First-principles data

[r²SCAN ΔSCF on r²SCAN+rVV10 geometries] bare (111)-oriented rhodium surface, surface Rh atom (bonded to 2 H and 9 Rh; 0.1 Å above the adsorbate-free surface's top heavy atom; one of 6 alike) beside reacted trisilylamine (split into H3NSi3 (on Rh) and 6 × H (on Rh)), surface coverage 1.01 nm⁻² (remark: its lab check passed, but had no case like this; other products may be lower): Rh 3d5/2 XPS peak position on a Fermi-referenced binding-energy scale calibrated with one measured line = 306.83 eV, ΔBE(Rh 3d5/2) vs. the substrate peak = -0.39 eV, initial-state contribution to the substrate-referenced rhodium 3d5/2 binding-energy shift = -0.46 eV, Rh 3d5/2 XPS shift due to final-state effects, measured from the substrate's own peak = 0.07 eV